{"compound": "amorphous Si40Al30P30 oxide", "method": "r2SCAN with HSE06's shift", "remark": "a learned potential made the glass", "calculated Tauc gap [eV]": 7.29, "refractive index at 633 nm": 1.507}
{"compound": "a-La₂₆.₃Si₆.₆Hf₅.₈O₅₅.₈N₅.₅", "method": "r2SCAN with HSE06's shift", "remark": "a learned potential made the glass", "calculated Tauc gap [eV]": 4.28, "refractive index at 633 nm": 2.039}
{"compound": "amorphous germanium-sulfur (35 at.% Ge and 65 at.% S)", "method": "r2SCAN with HSE06's shift", "remark": "a learned potential made the glass; this method failed a lab check: Tauc gap, between like materials", "calculated Tauc gap [eV]": 2.38}
{"compound": "a-La-Zr-Te-O (cation ratio La:Zr:Te = 53:40:7)", "method": "r2SCAN with HSE06's shift", "remark": "a learned potential made the glass", "calculated Tauc gap [eV]": 4.47, "refractive index at 633 nm": 2.095}
{"compound": "a-Si-B-Mg-O (cation ratio Si:B:Mg = 57:30:13)", "method": "r2SCAN with HSE06's shift", "remark": "a learned potential made the glass", "calculated Tauc gap [eV]": 7.11, "refractive index at 633 nm": 1.477}
{"compound": "a-La-Sr-O (cation ratio La:Sr = 50:50)", "method": "r2SCAN with HSE06's shift", "remark": "a learned potential made the glass", "calculated Tauc gap [eV]": 4.24, "refractive index at 633 nm": 1.942}
{"compound": "amorphous Ti60Al40 oxide", "method": "r2SCAN with HSE06's shift", "remark": "a learned potential made the glass", "calculated Tauc gap [eV]": 4.20, "refractive index at 633 nm": 2.112}
{"compound": "amorphous arsenic-antimony-selenium (34 at.% As, 27 at.% Sb and 39 at.% Se)", "method": "r2SCAN with HSE06's shift", "remark": "a learned potential made the glass; this method failed a lab check: Tauc gap, between like materials", "calculated Tauc gap [eV]": 0.937}
{"compound": "a-Si₂₆.₁Al₆.₄Mg₅.₆B₄.₇O₂₂.₉N₃₄.₃", "method": "r2SCAN with HSE06's shift", "remark": "a learned potential made the glass", "calculated Tauc gap [eV]": 4.98, "refractive index at 633 nm": 1.840}
{"compound": "amorphous arsenic-tellurium-selenium (50 at.% As, 26 at.% Te and 24 at.% Se)", "method": "r2SCAN with HSE06's shift", "remark": "a learned potential made the glass; this method failed a lab check: Tauc gap, between like materials", "calculated Tauc gap [eV]": 0.997}